Computed values

| formula | space group | theory | remark | result |
|---|---|---|---|---|
| Sn₂La₆AsSe₃ | C2/m | r²SCAN+rVV10 | - | resistivity times mean free path along worst axis 54.9 ×10⁻¹⁶ Ω m² |
| AlZnCoZr | F4̄3m | r²SCAN | - | plasma frequency 1.76 eV; rms Fermi velocity 3.06 ×10⁵ m/s; resistivity times mean free path 52.4 ×10⁻¹⁶ Ω m² |
| Fe₂As₃S | Pm | r²SCAN | - | mean Bader basin volume (Fe) 10.3 Å³; mean Bader basin volume (As) 17.4 Å³; mean Bader basin volume (S) 17.0 Å³ |
| GaBiSe₃ | Ama2 | r²SCAN+rVV10 | - | gap slope with pressure 9.8 meV/GPa; calculated gap slope with log volume -0.22 eV; calculated least direct gap slope with log volume 2.42 eV; hydrostatic bulk modulus 22.8 GPa |
| Au₂GeP₂ | C2/m | r²SCAN | metallic, and in good metals electrons carry most of the heat | bulk over shear modulus 4.35; longitudinal sound speed 3.67 km/s; transverse sound speed 1.54 km/s; mean sound speed 1.74 km/s; Debye temperature 193 K; minimum lattice thermal conductivity 0.52 W/(m K) |
| TiHfAs | Pnma | r²SCAN | - | electrons per atom (filled shells, As 4p) 3.8; band centre from the Fermi level (filled shells, As 4p) -4.35 eV |
| Ga₆RuLa | P4/mmm | r²SCAN | - | field gradient Vzz (La) 8.09 ×10²¹ V/m²; field gradient's asymmetry (La) 0.00; quadrupole coupling size (La) 40.3 MHz; highest NQR line (La) 8.64 MHz; field gradient Vzz (Ru) 2.03 ×10²¹ V/m²; field gradient's asymmetry (Ru) 0.00 |
| InSrGe | P6₃/mmc | r²SCAN | - | shear modulus 27.4 GPa; Young's modulus 67.6 GPa; Poisson ratio 0.23; density 5.40 g/cm³; hydrostatic bulk modulus 39.1 GPa; universal anisotropy index 0.91 |